tetragonal Ta2Al (space group #139) by MACE-MPA-0 (machine-learned potential) → softest optical mode frequency at q = 0 (negative if unstable) 104.1 cm-1
MgHgSn2As3P (space group P1), +1.5% biaxial strain in the (001) plane by PET-OMat-S (machine-learned potential) → softest optical mode frequency at q = 0 (negative if unstable) 38.50 cm-1
TaAu (space group Pmma) by PET-OMat-S (machine-learned potential) → softest optical mode frequency at q = 0 (negative if unstable) 45.01 cm-1
monoclinic PdTe5 (space group #10), applied [100]–[010] shear of +3.6% by HSE06 → softest optical mode frequency at q = 0 (negative if unstable) 42.39 cm-1
monoclinic Cs2Cd2SnTe4 (space group #12), -1% uniaxial strain parallel to [100] by r2SCAN → softest optical mode frequency at q = 0 (negative if unstable) 19.64 cm-1, average high-frequency dielectric constant 7.071, long-wavelength refractive index n_∞ averaged over polarisation directions 2.659
orthorhombic ordered Cs0.5K0.5AuF4 (space group #44) by HISS+SOC → softest optical mode frequency at q = 0 (negative if unstable) -39.73 cm-1
GdAsO4 (space group I41/amd) by HSE06 → softest optical mode frequency at q = 0 (negative if unstable) 100.8 cm-1
trigonal ordered Ba0.5Ca0.5CuP (space group #164) by PBEsol → softest optical mode frequency at q = 0 (negative if unstable) 91.78 cm-1
monoclinic CuAgGeS2Te (space group #8), +3% biaxial strain in (010), no Poisson relaxation by PET-MAD-S 1.6 (machine-learned potential) → softest optical mode frequency at q = 0 (negative if unstable) 42.65 cm-1
tetragonal SrLa2Se2F4 (space group #139), using the SrLa2S2F4 cell parameters by SevenNet-0+D3(BJ) (machine-learned potential) → softest optical mode frequency at q = 0 (negative if unstable) 63.72 cm-1
Bi2N (space group I41/amd) by PET-OMat-S (machine-learned potential) → softest optical mode frequency at q = 0 (negative if unstable) -189.2 cm-1
tetragonal AgPtCu (space group #129) by MACE-MPA-0 (machine-learned potential) → softest optical mode frequency at q = 0 (negative if unstable) 56.66 cm-1